[PBEsol on HSE06 geometries] monoclinic ZrO2 [P21/c], defect pair of calcium substituting for zirconium and nitrogen substituting for oxygen, charge +2, spin 1/2, on the O site with 3 Zr at a mean 2.09 Å, about C1 symmetry, nucleus: Zr with 7 O at 2.04 to 2.49 Å, 3.41 Å from the atom with the most spin: quadrupole interaction constant eQV_zz/h for zirconium-91 = -43.5 MHz, spin density integrated over the atom's Voronoi cell = 0.011 electrons